| compound | symmetry | theory | excess of the least direct gap over the band gap by DD-r2SCANH [eV] |
|---|---|---|---|
| Cd<sub>2</sub>ScTaO<sub>6</sub> | P2<sub>1</sub>/c | DD-r²SCANH with spin-orbit coupling | 0.00 |
| Sr2CaAl2N4 | C2/c | DD-r²SCANH with spin-orbit coupling | 0.00 |